Simulation summary

According to r2SCAN, TbPd2Si2 (I4/mmm) has a C11 of 216 GPa, a C12 of 75.9 GPa, a C13 of 121 GPa, a C33 of 231 GPa, a C44 of 72.5 GPa and a C66 of 48.3 GPa.
According to r²SCAN+rVV10, Ag2CdSiTeSe3 (Cm) has a C46 of 0.0 GPa.
At the r²SCAN+rVV10 level, TaV3Se8 (P-6m2) shows a C11 of 149 GPa, a C12 of 47.5 GPa, a C13 of 12.3 GPa, a C33 of 40.3 GPa and a C44 of 11.0 GPa.
According to r2SCAN, CaCu2S2 (I41/amd) has a C11 of 74.7 GPa, a C12 of 21.5 GPa, a C13 of 38.9 GPa, a C33 of 134 GPa, a C44 of 16.8 GPa and a C66 of 15.7 GPa.
According to r2SCAN, Sc5ZrC4 (C2/m) has a C46 of -4.9 GPa.
According to r²SCAN+rVV10, Hg4BeSe5 (I-4) has a C16 of 6.9 GPa.
At the r2SCAN level, Ti4VB6 (Cmmm) shows a C11 of 581 GPa, a C12 of 69.9 GPa, a C13 of 99.9 GPa, a C22 of 485 GPa, a C23 of 132 GPa and a C33 of 420 GPa.
At the r²SCAN+U level, olivine MgFeSiO4 shows a C44 of 52.4 GPa, a C55 of 76.9 GPa and a C66 of 62.3 GPa.
At the r²SCAN+U level, spinel MnIn2O4 shows a C11 of 205 GPa, a C12 of 122 GPa and a C44 of 66.8 GPa.
According to r²SCAN+rVV10, Sr2CaLaSe4 (P2/m) has a C44 of 47.6 GPa, a C55 of 45.9 GPa, a C66 of 35.3 GPa, a C15 of -15.8 GPa, a C25 of 17.0 GPa and a C35 of 0.1 GPa.
According to r2SCAN, CuAgAu4Zn2 (R-3m) has a C11 of 190 GPa, a C12 of 122 GPa, a C13 of 104 GPa, a C33 of 180 GPa, a C44 of 17.3 GPa and a C14 of -21.6 GPa.
At the r2SCAN level, Ti3Nb4Mo2 (C2/m) shows a C11 of 199 GPa, a C12 of 137 GPa, a C13 of 132 GPa, a C22 of 252 GPa, a C23 of 127 GPa and a C33 of 233 GPa.
According to r²SCAN+rVV10, C12H13CdCl2N5 (P-1) has a C45 of 0.8 GPa, a C46 of -0.9 GPa and a C56 of -1.2 GPa.
At the r²SCAN+rVV10 level, BaGa4Te7 (Pmn21) shows a C44 of 9.9 GPa, a C55 of 9.6 GPa and a C66 of 7.3 GPa.
According to r²SCAN+rVV10, gallium(II) selenide (C2/m) has a C11 of 105 GPa, a C12 of 17.2 GPa, a C13 of 27.1 GPa, a C22 of 97.1 GPa, a C23 of 10.9 GPa and a C33 of 14.7 GPa.
According to r2SCAN, L10 iron platinum has a C11 of 392 GPa, a C12 of 89.4 GPa, a C13 of 171 GPa, a C33 of 319 GPa, a C44 of 104 GPa and a C66 of 46.7 GPa.
At the r2SCAN level, Ag3SbF12 (P-1) shows a C24 of 4.3 GPa, a C25 of -2.9 GPa, a C26 of -4.3 GPa, a C34 of 10.5 GPa, a C35 of 10.8 GPa and a C36 of 1.8 GPa.
According to r2SCAN, KBiF6 (Ia-3) has a C11 of 23.6 GPa, a C12 of 14.9 GPa and a C44 of 11.5 GPa.
At the r2SCAN level, chalcomenite (CuSeO3·2H2O) shows a C44 of 17.5 GPa, a C55 of 22.5 GPa and a C66 of 32.8 GPa.
According to r2SCAN, Y2InN (P63/mmc) has a C11 of 163 GPa, a C12 of 53.7 GPa, a C13 of 51.0 GPa, a C33 of 174 GPa and a C44 of 54.0 GPa.
According to r²SCAN+rVV10, SrCa3Ni (P-1) has a C44 of 9.6 GPa, a C55 of 5.9 GPa, a C66 of 13.8 GPa, a C14 of -2.8 GPa, a C15 of 2.1 GPa and a C16 of 3.8 GPa.
At the r2SCAN level, Ni2Au2Zn3 (C2/m) shows a C44 of 64.6 GPa, a C55 of 38.9 GPa, a C66 of 62.6 GPa, a C15 of -22.7 GPa, a C25 of 2.8 GPa and a C35 of 6.0 GPa.
According to r2SCAN, Sc3HfSi8 (Pmm2) has a C11 of 256 GPa, a C12 of 78.9 GPa, a C13 of 42.6 GPa, a C22 of 200 GPa, a C23 of 71.3 GPa and a C33 of 123 GPa.
At the r2SCAN level, Ca2CuFeO3Se (P4/nmm) shows a C11 of 178 GPa, a C12 of 88.9 GPa, a C13 of 65.4 GPa, a C33 of 145 GPa, a C44 of 49.3 GPa and a C66 of 67.4 GPa.